- AuIr3Ca2Ge4 [P-4m2]: r2SCAN DOS at EF 0.54 per eV per atom
- PdTeS [P3m1]: r2SCAN+rVV10 DOS at EF 0.38 per eV per atom
- Os3Ca2B5 [C2]: r2SCAN DOS at EF 0.32 per eV per atom
- SnGa5In6 [C2/m]: r2SCAN DOS at EF 0.42 per eV per atom
- Ga3Pd4Sr2Ge [P-4m2]: r2SCAN DOS at EF 0.45 per eV per atom
- Rh5TiMg2B2 [P4/mbm]: r2SCAN DOS at EF 0.23 per eV per atom
- Ti4C2Se [Cmcm]: r2SCAN DOS at EF 0.59 per eV per atom
- Sn4AuCu3Ca2 [P-4m2]: r2SCAN DOS at EF 0.35 per eV per atom
- Ni3Sb2 [Ibam]: r2SCAN DOS at EF 0.42 per eV per atom
- AuAg2La3 [P4/mmm]: r2SCAN DOS at EF 0.76 per eV per atom
- ordered Sr2In0.5Ga0.5 [P-1]: r2SCAN DOS at EF 0.44 per eV per atom
- Sn4ZnRu [I4/mcm]: r2SCAN DOS at EF 0.24 per eV per atom